r2SCAN meta-GGA gives Ag at the Σ5 (310)/[001] symmetric tilt GB in body-centred cubic W (W substitutional site, 1.2 Å off the boundary plane, 1 solute/0.79 nm²) (remark: this method missed its lab check) a segregation energy ΔE_seg from a bulk W substitutional site (negative if bound) of -0.87 eV.